Q: What does optPBE-vdW give for monoclinic MoGa₅ intermetallic (C2/c, #15)?
A: The density of states within about 0.4 eV of the Fermi level is 0.280 states/eV per atom.

Q: What does LDA give for F on the O site (3-fold site) in monoclinic calcium platinum gold oxide (CaPt₂AuO₆) (C2/m, #12) (on 1 of 18 sublattice sites)?
A: The density of states within about 0.4 eV of the Fermi level is 0.310 states/eV per atom.